DFT results

Formula; System; Functional; Remark; Result
Sn_n (n = 6) on O-precovered W(110) (½ ML O in threefold hollows, 2×1 periodicity); minimum-energy configuration found, non-reacted with the surface; RPBE; "the same calculation in r2SCAN+rVV10 missed its lab check; the flat form isn't level"; "Eb/n relative to isolated adatoms (positive = attractive) -0.10 eV; E_detach (one atom to an isolated adatom) -0.06 eV; Eb/n relative to isolated gas-phase atoms (positive = bound) 2.72 eV; energy cost of dividing into two surface-bound clusters with 3 and 3 atoms -0.41 eV"
6-atom Sn cluster on CH3-terminated Si(111), with one CH3 per top-layer Si atom; minimum-energy configuration found, non-reacted with the surface; rev-vdW-DF2; the same calculation in r2SCAN+rVV10 missed its lab check; "Eb/n relative to isolated adatoms (positive = attractive) 2.35 eV; energy cost of dividing into two surface-bound clusters with 4 and 2 atoms 3.77 eV; energy cost of dividing into two surface-bound clusters with 3 and 3 atoms 4.39 eV"
a 6-atom Ni cluster on bare RuO2(110); lowest form found, unreacted with the surface; r2SCAN+rVV10; "this method missed its lab check; rests on an intact structure that is metastable against reacting with the surface; the slab's magnetism may be an artefact"; "Eb/n relative to isolated adatoms (positive = attractive) 0.67 eV; E_detach (one atom to an isolated adatom) 0.80 eV; energy per metal atom referenced to the bulk phase of the metal 0.81 eV; Eb/n relative to isolated gas-phase atoms (positive = bound) 4.04 eV; energy cost of dividing into two surface-bound clusters with 4 and 2 atoms 0.89 eV; energy cost of dividing into two surface-bound clusters with 3 and 3 atoms 0.75 eV"
4-atom gold cluster supported on β-Si3N4(10-10) bearing 4.5 NH2 and 4.5 NH per square nanometre; minimum-energy configuration found, non-reacted with the surface; rev-vdW-DF2; "the same calculation in r2SCAN+rVV10 missed its lab check; may include a change of the surface itself"; "Eb/n relative to isolated adatoms (positive = attractive) 1.33 eV; E_detach (one atom to an isolated adatom) 2.03 eV; energy per metal atom referenced to the bulk phase of the metal 0.87 eV; Eb/n relative to isolated gas-phase atoms (positive = bound) 2.50 eV; energy cost of dividing into two surface-bound clusters with 2 and 2 atoms 0.16 eV"
adsorbed Al4 cluster on the basal plane of monolayer 1T-HfS2; minimum-energy configuration found, non-reacted with the surface; GGA-PBEsol; the same calculation in r2SCAN+rVV10 missed its lab check; "Eb/n relative to isolated adatoms (positive = attractive) 0.04 eV; E_detach (one atom to an isolated adatom) 0.25 eV; energy per metal atom referenced to the bulk phase of the metal 0.92 eV; Eb/n relative to isolated gas-phase atoms (positive = bound) 2.89 eV; energy cost of dividing into two surface-bound clusters with 2 and 2 atoms 0.46 eV"
a 4-atom Ni cluster on monolayer 1T-PtSe2; lowest form found, unreacted with the surface; r2SCAN+rVV10; "this method missed its lab check; rests on an intact structure that is metastable against reacting with the surface"; "Eb/n relative to isolated adatoms (positive = attractive) 0.32 eV; E_detach (one atom to an isolated adatom) 0.69 eV; energy per metal atom referenced to the bulk phase of the metal 1.82 eV; Eb/n relative to isolated gas-phase atoms (positive = bound) 3.03 eV; energy cost of dividing into two surface-bound clusters with 2 and 2 atoms 1.20 eV"
Ru_2 on clean C54 TiSi2(001); lowest-energy configuration found, surface reaction allowed; RPBE; "the same calculation in r2SCAN+rVV10 missed its lab check; may include a change of the surface itself; it reacts with the surface, and a lower structure may well be missing; the thin slab distorts; the surface is metastable, as it has a lower form"; Eb/n relative to isolated adatoms (positive = attractive) 0.17 eV
Cu_3 supported on non-terminated Ge(100) with a p(2×2) buckled-dimer structure; minimum-energy configuration found, non-reacted with the surface; r2SCAN+rVV10; "this method missed its lab check; an atom lies within the surface; may include a change of the surface itself; includes the cost of raising sunken adatoms to the surface"; "Eb/n relative to isolated adatoms (positive = attractive) -0.11 eV; E_detach (one atom to an isolated adatom) -0.32 eV"
a 4-atom Nb cluster on α-cristobalite SiO2(101) with 4.9 F per nm²; lowest form found, unreacted with the surface; GGA-PBEsol; "the same calculation in r2SCAN+rVV10 missed its lab check; rests on an intact structure that is metastable against reacting with the surface"; "Eb/n relative to isolated adatoms (positive = attractive) 4.03 eV; E_detach (one atom to an isolated adatom) 5.23 eV; energy per metal atom referenced to the bulk phase of the metal 3.26 eV; energy cost of dividing into two surface-bound clusters with 2 and 2 atoms 4.93 eV"
W_3 supported on adsorbate-free hexagonal-phase La2O3(0001); minimum-energy configuration found, non-reacted with the surface; rev-vdW-DF2; the same calculation in r2SCAN+rVV10 missed its lab check; "Eb/n relative to isolated adatoms (positive = attractive) 2.26 eV; E_detach (one atom to an isolated adatom) 3.67 eV; energy per metal atom referenced to the bulk phase of the metal 3.60 eV; Eb/n relative to isolated gas-phase atoms (positive = bound) 5.14 eV"
a 4-atom Re cluster on bare β-Mo2N(001); lowest form found, unreacted with the surface; GGA-PBEsol; "the same calculation in r2SCAN+rVV10 missed its lab check; rests on an intact structure that is metastable against reacting with the surface"; "Eb/n relative to isolated adatoms (positive = attractive) 0.88 eV; E_detach (one atom to an isolated adatom) 1.56 eV; energy per metal atom referenced to the bulk phase of the metal 1.87 eV; Eb/n relative to isolated gas-phase atoms (positive = bound) 6.91 eV; energy cost of dividing into two surface-bound clusters with 2 and 2 atoms 2.43 eV"
Zn_4/ML-MoSe2 (ML = monolayer); minimum-energy configuration found, non-reacted with the surface; rev-vdW-DF2; the same calculation in r2SCAN+rVV10 missed its lab check; "Eb/n relative to isolated adatoms (positive = attractive) 0.14 eV; E_detach (one atom to an isolated adatom) 0.19 eV; energy per metal atom referenced to the bulk phase of the metal 0.80 eV; Eb/n relative to isolated gas-phase atoms (positive = bound) 0.30 eV; energy cost of dividing into two surface-bound clusters with 2 and 2 atoms 0.38 eV"
Re_6/WC(0001)-W (clean surface, W-terminated); minimum-energy configuration found, non-reacted with the surface; GGA-PBEsol; the same calculation in r2SCAN+rVV10 missed its lab check; "Eb/n relative to isolated adatoms (positive = attractive) 0.63 eV; E_detach (one atom to an isolated adatom) 1.32 eV; energy per metal atom referenced to the bulk phase of the metal 1.09 eV; Eb/n relative to isolated gas-phase atoms (positive = bound) 7.70 eV; energy cost of dividing into two surface-bound clusters with 4 and 2 atoms 2.14 eV; energy cost of dividing into two surface-bound clusters with 3 and 3 atoms 2.50 eV"
Mn_2 cluster adsorbed on a freestanding MoS2 monolayer with a top-side S vacancy concentration of 1/16; minimum-energy configuration found, non-reacted with the surface; r2SCAN+rVV10; "this method missed its lab check; each separated part has a vacancy of its own; the flat form isn't level"; "Eb/n relative to isolated adatoms (positive = attractive) -0.84 eV; E_detach (one atom to an isolated adatom) -1.67 eV"
Fe3 cluster on Ag(111); minimum-energy configuration found, non-reacted with the surface; RPBE; the same calculation in r2SCAN+rVV10 missed its lab check; "Eb/n relative to isolated adatoms (positive = attractive) 0.78 eV; E_detach (one atom to an isolated adatom) 1.48 eV; energy per metal atom referenced to the bulk phase of the metal 1.69 eV; Eb/n relative to isolated gas-phase atoms (positive = bound) 2.58 eV"
Co_4 cluster on bare TaN(100) with a distorted cubic structure of the substrate; minimum-energy configuration found, non-reacted with the surface; GGA-PBEsol; "the same calculation in r2SCAN+rVV10 missed its lab check; the intact adatom is only metastable; a soft, vacancy-free slab, unlike the real crystal; the flat form isn't level"; "Eb/n relative to isolated adatoms (positive = attractive) 0.62 eV; E_detach (one atom to an isolated adatom) 0.95 eV"